At the r²SCAN+rVV10 level, Pb2Cd2S3Se (R3m, rhombohedral) (remark: doubtful: it includes the strain energy of another functional's geometry) shows a formation energy of -0.72 eV/atom.
At the r²SCAN+rVV10 level, Ta4ReWMnCr (Pmm2, orthorhombic) (1/1 superlattice) shows a volume of 15.4 Å³/atom.
At the PET-OMat-S (machine-learned potential) level, Sc4FeCo (I422, tetragonal) shows an elastic constant C44 of 6.40 GPa, a highest zone-centre vibration of the computed cell of 236.6 cm⁻¹ and a Poisson's ratio (Hill average) of 0.399.
According to PET-OMAD-S (machine-learned potential), Al2TeSSe (Cc) has a volume of 28.0 Å³/atom.